fluorinated α-Al$_2$O$_3$(0001) with 15.3 F/nm², ligand transfer F* + Si(CH3)3(OCH3) → OCH3* + SiF(CH3)3, which hands OCH3 to a top Al atom (originally bonded to 3 O and 3 F), 1.37 nm² cell; r²SCAN+rVV10; q$_{TS}$(F) of the reacting atom (Bader) -0.89 e; q$_{TS}$(Si) of the reacting atom (Bader) 2.97 e; q$_{TS}$(O) of the reacting atom (Bader) -1.44 e
bare W(110), reaction WF4* → WF3* + F* (further dissociation; following WF6 → WF5* + F* and then WF5* → WF4* + F*; the grafted W is bonded to four W of the surface), 1.13 nm² cell; r²SCAN+rVV10; Bader atomic charge Q(F) of the reacting atom in the transition-state structure -0.73 e